Compound, Space group, System, Method, Result
Ba2LuInSe5, "Cmc2_1, #36", at 600 K, r²SCAN+rVV10, lattice thermal conductivity (a) 1.5 W/(m K); lattice thermal conductivity (b) 0.54 W/(m K); lattice thermal conductivity (c) 0.72 W/(m K)
EuSnTeO6, "P312, #149", at 600 K, DFT (r2SCAN), lattice thermal conductivity (a) 3.2 W/(m K); lattice thermal conductivity (b) 3.2 W/(m K); lattice thermal conductivity (c) 1.9 W/(m K)
Ag3FeV2O8, C2/c, at 300 K, r²SCAN+U, lattice thermal conductivity 0.95 W/(m K); isotopically pure lattice thermal conductivity 0.95 W/(m K); lattice thermal conductivity in 100 nm grains 0.92 W/(m K); lattice thermal diffusivity 0.37 mm²/s; isochoric heat capacity 2.55 MJ/(m³ K); heat capacity weighted anharmonic linewidth percent of frequency 6.1
Rb2MnP2S6, "P2_1/c, #14", at 300 K, r²SCAN+rVV10, lattice thermal conductivity (a) 1.1 W/(m K); lattice thermal conductivity (b) 0.43 W/(m K); lattice thermal conductivity (c) 0.62 W/(m K)